Simulation summary

ordered In₀.₂₅Ga₀.₇₅Se₀.₇₅S₀.₂₅ (Pm, No. 6)
functional: HSE06+D3
average volume per atom: 25.5 Å^3/atom

Ca₂MgCo₂ (C2/m, No. 12)
functional: MACE-MPA-0 (machine-learned potential)
remark: doubtful: it relaxed to a cell whose proportions differ from the given one's by over 8%
average volume per atom: 21.7 Å^3/atom